Calculations on the reaction BH3* + F* → BH2* + HF* on Mo(110) precovered with 10.7 F per nm² (1.12 nm² cell) with r²SCAN+rVV10//rev-vdW-DF2 (remark: not checked against measurements; the layer rearranges into a higher form than its reference, and a lower one may exist; an adsorbed state may be short-lived; the layer has a lower arrangement that the search missed) yield a reaction energy at infinite separation of the adsorbed species of 0.88 eV.

Calculations on Cr_Ga in CuAu-I Ga0.5Al0.5As (ordered phase of the alloy) with r2SCAN yield a Bader charge of the Cr atom in charge state +1 of 1.04 e, a Bader charge of the Cr atom in charge state 0 of 1.02 e, a Bader charge of the Cr atom in charge state -1 of 0.93 e and a Bader charge of the Cr atom in charge state -2 of 0.76 e.

With ωB97M-V//ωB97X-D3(BJ), we obtain for the gas-phase conversion of GeH4 to GeH3SiH3 via silylation by Si2H6 with release of SiH4 a transmission coefficient κ (Eckart tunneling, highest TS, 100 °C) of 1.4, a transmission coefficient κ (Eckart tunneling, highest TS, 200 °C) of 1.2, a transmission coefficient κ (Eckart tunneling, highest TS, 300 °C) of 1.1 and a transmission coefficient κ (Eckart tunneling, highest TS, 400 °C) of 1.1.

With r2SCAN, we obtain for a Ga atom (bonded to 5 O; 3.69 Å from the defect) at an O vacancy holding one H (charge +1; as H on metal; the missing O was bonded to 1 In, 1 Ga and 1 Zn; nearest metals Zn at 1.7 Å, Ga at 2.0 Å, In at 2.6 Å, Ga at 3.1 Å and Ga at 3.2 Å) in amorphous In-Ga-Zn oxide (In:Ga:Zn = 1:3:2) (remark: not checked against measurements; a learned potential made the glass; without the cell's charged background, about 0.2 eV higher per unit of positive charge; with the core hole its sign may differ) an initial-state Ga 1s core-level binding energy shift relative to the Ga average in the defect-free film of 0.25 eV and an initial-state chemical shift of the Ga 1s XPS binding energy from the same atom's defect-free value of 0.29 eV.

With DD-RSH-CAM, we obtain for S_O in tetragonal ZrO2 a nearest-neighbor S-O distance (charge state +6) of 1.52 Å, an off-centre displacement of the S atom at charge +6 of 1.94 Å, a nearest-neighbor S-O distance (charge state +2) of 1.64 Å, an off-centre displacement of the S atom at charge +2 of 0.08 Å, a nearest-neighbor S-Zr distance (charge state 0) of 2.41 Å and an off-centre displacement of the S atom at charge 0 of 0.01 Å.

Calculations on the gas-phase dissociative ionization e⁻ + ZnMe(OCH2CF3) → Zn(OCH2CF3)⁺ (rearranged) + CH3 + 2 e⁻ with PBE0-D3(BJ)//ωB97X-D3(BJ) (remark: not checked against measurements) yield an Eth (thermochemical, 0 K) of 11.51 eV.

Calculations on antipolar orthorhombic HfO2 (space group Pbca) in which lanthanum and cerium substitute for 6.25% and 3.12% of the cations, respectively, and 1.56% of the oxygen sites are left empty to compensate (0 GPa, Hf29La2CeO63 quasirandom supercell, single configuration) with PBEsol (remark: not checked against measurements) yield an energy relative to the polar o-phase (Pca2_1) of -8.0 meV per formula unit.

With r²SCAN+rVV10, we obtain for the removal of one surface atom as GaF3(g) on rearranged configuration of a-InGaZnO4 with surface OH after HF adsorption at 5.2 molecules/nm² (surface area of 1.16 nm² per cell) (remark: not checked against measurements; a rebuilt layer, which a real surface needn't reach; an upper bound; one patch of a glass that a learned potential made) an E_rem, lowest value among the sites found, any ligands sourced from the surface of 4.98 eV.

Calculations on a neutral Cd atom interacting with a neutral Lu atom in vacuum (lowest state found, E(AB) − E(A) − E(B)) with scalar-relativistic MP2 (remark: not checked against measurements) yield an E_int at R = 0.45 Å of 5299.4 eV, an E_int at R = 1 Å of 244.5 eV, an E_int at R = 1.1 Å of 156.1 eV, an E_int at R = 1.2 Å of 101.8 eV, an E_int at R = 1.3 Å of 67.33 eV and an E_int at R = 1.4 Å of 44.93 eV.

Calculations on the reaction MoCl5 → MoCl5* (between the inhibitors) at a full inhibitor layer of aniline (bound by aniline + OH* → C6H6N* + H2O; 3.6 per nm²) on wurtzite CoO(0001) with 5.7 bridging OH per nm² (a model of cobalt's native oxide) (1.40 nm² cell, gas at 10 Pa) with transition-state theory on rev-vdW-DF2//r²SCAN+rVV10 (remark: not checked against measurements; from a constrained structure, not a true saddle; its electronic state is in doubt; the adsorbed precursor is ionized, so this holds only at about one per cell; the top may be a constrained point on the way into the layer; this method nearly closes the oxide's gap; with estimated vibrations) yield a log10 of the forward rate constant from the adsorbed state (s⁻¹) at 400 °C of 8.0.

Calculations on the aqueous conversion of [Ag(H2O)5]⁺ (trigonal bipyramidal, singlet) to [Ag(H2O)2]⁺ (linear, singlet) (reaction balanced with liquid water) with LC-ωPBE-D3(BJ)/SMD//B3LYP-D4 with no outer waters (remark: not checked against measurements; a structure keeps a stray imaginary mode) yield a standard Gibbs free energy change at 25 °C of -12.3 kJ mol⁻¹.

With a mean-field microkinetic model on rev-vdW-DF2 (worse than guessing on published processes), we obtain for thermal ALD, film: RuAl, starting surface: RuAl(100), Al-terminated, pulse sequence: Ru3(CO)12, Al(CH3)2Cl, H2 (doses: 10 Pa for 2 s then 100 Pa for 10 s then 100 Pa for 10 s, with 5 s purges) (remark: this model missed its lab check; growth from the precursor alone may be false; the model has no sink for the precursor's carbon, so any that stays limits growth; no growth of RuAl, with solid C favoured; that may be false, as this functional puts deposition too far uphill) a net growth per cycle (GPC) of Al at 100 °C of 0.00 atoms/nm² and a net growth per cycle (GPC) of Ru at 100 °C of 0.00 atoms/nm².